First-principles data

## aqueous equilibrium [Ga(H2O)6]³⁺ + C6H5O7³⁻ ⇌ [Ga(C6H5O7)(H2O)3] + 3 H2O, ligand, in any protonation state: citrate
PBE0-D3(BJ)/SMD//B3LYP-D4 with no outer waters results
remark: the same calculation in ωB97M-V/SMD missed its lab check; the method's mean absolute error on like measurements is 8.8 log units
log10 of the binding constant at 25 °C: 37.3

## the aqueous equilibrium [Ga(H2O)6]³⁺ + C2H4NO2⁻ ⇌ [Ga(C2H4NO2)(H2O)4]²⁺ + 2 H2O, ligand, in any protonation state: acetohydroxamate
ωB97M-V/SMD//B3LYP-D4 with 12 explicit outer waters results
remark: this method missed its lab check; the method's mean absolute error on like measurements is 1.8 log units
log10 of the binding constant at 25 °C: 12.2
standard Gibbs energy of reaction at 25 °C: -69.4 kJ/mol

## reaction [Zn(NH3)(H2O)5]²⁺ + NH3 ⇌ [Zn(NH3)2(H2O)4]²⁺ + H2O in aqueous solution
ωB97M-V/SMD//B3LYP-D4 with 12 explicit outer waters plus a DLPNO-CCSD(T) correction found without them results
remark: the same calculation in ωB97M-V/SMD missed its lab check; the method's mean absolute error on like measurements is 2.3 log units
log10 of the binding constant at 25 °C: 3.4

## aqueous complexation of [Co(C2H8N2)(H2O)4]²⁺ by C2H8N2 yielding [Co(C2H8N2)2(H2O)2]²⁺ + 2 H2O, ligand, in any protonation state: ethylenediamine
r2SCAN-D4/SMD//B3LYP-D4 with 12 explicit outer waters results
remark: the same calculation in ωB97M-V/SMD missed its lab check; the method's mean absolute error on like measurements is 1.9 log units; a structure keeps a stray imaginary mode
log10 of the binding constant at 25 °C: 7.9

## displacement of one H2O from aqueous [TiF(H2O)5]³⁺ by F⁻ to form [TiF2(H2O)4]²⁺
r2SCAN-D4/SMD//B3LYP-D4 with no outer waters results
remark: the same calculation in ωB97M-V/SMD missed its lab check; the method's mean absolute error on like measurements is 8.8 log units
log10 of the binding constant at 25 °C: 36.8

## reaction of aqueous SnCl2(H2O)2 with Cl⁻ to form SnCl3⁻ and 2 H2O
ωB97M-V/SMD//B3LYP-D4 with 12 explicit outer waters results
remark: this method missed its lab check; the method's mean absolute error on like measurements is 1.8 log units
log10 of the binding constant at 25 °C: 2.1
standard Gibbs energy of reaction at 25 °C: -11.7 kJ/mol

## aqueous ligand substitution [TiCl5(H2O)]⁻ + Cl⁻ → [TiCl6]²⁻ + H2O
PBE0-D3(BJ)/SMD//B3LYP-D4 with no outer waters results
remark: the same calculation in ωB97M-V/SMD missed its lab check; the method's mean absolute error on like measurements is 8.8 log units
log10 of the binding constant at 25 °C: 2.5

## aqueous complexation of [Mn(H2O)6]²⁺ by C2H7NO yielding [Mn(C2H7NO)(H2O)4]²⁺ + 2 H2O, ligand, in any protonation state: ethanolamine
ωB97M-V/SMD//B3LYP-D4 with no outer waters results
remark: this method missed its lab check; the method's mean absolute error on like measurements is 8.1 log units
log10 of the binding constant at 25 °C: 4.6
standard Gibbs energy of reaction at 25 °C: -26.1 kJ/mol